Calculated properties

At the HSE06+SOC level, the Si/amorphous Ti0.33Si0.67 interface (sample 3) with S in place of Si at site 2 of layer 1 (neighboring atoms: 1 Ti and 4 Si) shows an energy of segregation from the bulk of -2.29 eV and a shift in the Schottky barrier for electrons of -0.391 eV. At the r²SCAN (our DFT code, relaxing) level, the W Σ3(111) grain boundary with S substituted at the tight site shows a mean segregation energy ΔE_seg per point defect of -3.27 eV, an EGB of -0.365 J/m², a grain boundary expansion of 0.917 Å and a specific resistance γR of 1.806 fΩ m². At the PET-MAD (a learned potential) level, silicon migration across the C–O–Si²⁺ bridge (no. 7, carbon in place of another Si²⁺, Si–O–Si = 138°) in model A of the (001) silicon/SiO2 interface strained by -10.0% shows an energy of formation relative to the atom in the silicon crystal of 1.57 eV and a site energy difference (final site minus initial site) of 2.39 eV. At the PET-OMATPES (a learned potential) level, a Σ5 twist (100) grain boundary in Co with S in hole 1 and B in hole 2 and B in hole 3 shows a mean segregation energy ΔE_seg per point defect of -1.50 eV, an EGB of -1.10 J/m² and a grain boundary expansion of 0.696 Å. At the r²SCAN (VASP) level, O adsorbed on monolayer Li on Pd/Au(111) under +2% strain shows an adsorption energy of oxygen at a coverage of 1/4 ML of -6.05 eV, a differential Ead of O (θ from 1/4 to 1/2 ML) of -2.02 eV, an adsorption energy E_ads of the O added between 1/2 and 1 ML of 0.928 eV, a work function change at 1/4 ML of -0.11 eV and a frequency of the oxygen vibration normal to the surface at 1/4 ML coverage of 137 cm^-1. According to a tunnelling model on HSE06+SOC, the arsenic impurity occupying silicon site 4 in plane 3, surrounded by 4 Si, at an amorphous Ti0.50Si0.50 contact on silicon (sample 17) has a log10 of the specific contact resistivity in Ω·cm² of -9.22. According to r²SCAN (VASP, relaxed, spin orbit: False), substitutional In on Si site 1 (3 Ge and 1 Si neighbors) in layer 3 of the a-Ti0.50(Si,Ge)0.50/Si0.5Ge0.5 interface (sample 4) has an energy of segregation from the bulk of -0.558 eV, a shift in the Schottky barrier for electrons of 0.285 eV and a dopant-induced volume change of 3.55 Å³. According to PET-MAD (a learned potential), Tl hopping along Si³⁺-Si³⁺-O in amorphous SiO2 with an oxygen vacancy (entry 2: Si-Si 2.32 Å, Si-O-Si 117°) at +0.2% strain has a site energy difference (final site minus initial site) of -2.18 eV and an energy barrier for the hop of 0.492 eV. At the PET-MAD (a learned potential) level, a single Ar hop via Si⁰-Si²⁺-O (Si(001)/SiO2 interface, model A, entry #15, r(Si-Si) = 2.34 Å, θ(Si-O-Si) = 138°) shows an energy of formation relative to the atom in the silicon crystal of -1.29 eV and an energy barrier for the hop of 0.285 eV. At the r²SCAN (our DFT code, relaxing) level, the N-doped W Σ9(114) grain boundary (interstitial site 1) shows a mean segregation energy ΔE_seg per point defect of -2.26 eV, an EGB of 0.934 J/m² and a grain boundary expansion of 0.396 Å. According to r²SCAN (VASP, relaxed), the P-for-Ge substitution on the amorphous side of the Ti0.62(Si,Ge)0.38/Si0.5Ge0.5 junction (sample 2, site 2, local environment: 4 Ti, 1 Ge, 1 Si) has an energy of segregation from the bulk of -1.63 eV, a shift in the Schottky barrier for electrons of -0.0897 eV and a dopant-induced volume change of -8.73 Å³. At the PET-MAD (a learned potential) level, O* on strained Al(111) (ε = -1%) shows an adsorption energy of oxygen at a coverage of 1/4 ML of -5.41 eV, a differential Ead of O (θ from 1/4 to 1/2 ML) of -5.62 eV, an adsorption energy E_ads of the O added between 1/2 and 1 ML of -5.97 eV and a frequency of the oxygen vibration normal to the surface at 1/4 ML coverage of 406 cm^-1. At the PET-MAD (a learned potential) level, the interfacial Si hop in Si(110)/SiO2 (model D, path O-Si⁴⁺-O around site 28, θ(Si-O-Si) = 158°, 135°) shows an energy of formation relative to the atom in the silicon crystal of 4.23 eV and a site energy difference (final site minus initial site) of -0.538 eV. At the the mean of r²SCAN and BEEF-vdW level, oxygen on a monolayer of Ni on Cu on Ni(111) at +1% strain shows an adsorption energy of oxygen at a coverage of 1/4 ML of -2.62 eV, a differential Ead of O (θ from 1/4 to 1/2 ML) of -1.60 eV and an energy to exchange the top two layers with adsorbed oxygen of 0.40 eV per atom. At the r2SCAN level, sample 15 of the Si0.5Ge0.5/amorphous Ti0.50(Si,Ge)0.50 junction with the Ge atom at site 4 of plane 2 (first shell: 4 Ge) replaced by Sb shows a dopant-induced volume change of 6.50 Å³, a residual energy after dopant removal of 0.00062 eV and a magnitude of the residual volume change ΔV_res after dopant removal of 0.0025 Å³. At the r²SCAN (CP2K, on a learned potential's structure) level, the S-segregated Σ5(310) boundary in Cu (interstitial position 1) shows a specific resistance γR of 0.9072 fΩ m².